According to DFT (LDA), trigonal LaOsSbO6 (P312) has a net spin moment of 0.2 μB/atom.
At the HSE06+D3(BJ) level, triclinic C14H10Br4FeS9 (P-1) shows a net spin moment of 0.1 μB/atom.
According to DFT (r2SCAN), NiAs-type chromium(II) telluride (P6_3/mmc) has a net spin moment of 2.0 μB/atom. When it is measured, the saturation moment per atom is 1.25 μB (0 K).
According to hybrid DFT (HSE06), trigonal SrCuTeO6 (P-31m) has a net spin moment of 0.1 μB/atom.
According to DFT (PBEsol), monoclinic Co2Pt (C2/m) (magnetic ordering: 90° spiral) has a net spin moment of 0.0 μB/atom.
At the r2SCAN+SOC level, HfFeBC (P4/nmm) (remark: not the ground state) shows a net spin moment of 0.3 μB/atom.
At the GAM level, hexagonal ZrNi7 (P-6m2) shows a net spin moment of 0.2 μB/atom.
At the DFT (PBEsol) level, CrCdO6I (P-31m) (remark: doubtful) shows a net spin moment of 0.1 μB/atom.